amorphous InGaZnO4, O atom (bonded to 1 In, 1 Ga and 1 Zn; 3.05 Å from the defect) at an O vacancy holding one H (charge +1; as H on metal; the missing O was bonded to 2 Ga and 1 Zn; nearest metals Ga at 1.8 Å, Zn at 2.0 Å, Ga at 2.8 Å, In at 2.9 Å and In at 3.4 Å) | r²SCAN (remark: not checked against measurements; a learned potential made the glass; includes a lasting rearrangement of the glass; without the cell's charged background, about 0.2 eV higher per unit of positive charge; with the core hole its sign may differ) | initial-state O 1s binding-energy shift (relative to its element's mean in the defect-free film) 0.38 eV | initial-state O 1s binding-energy shift (relative to the same atom without the defect) -0.01 eV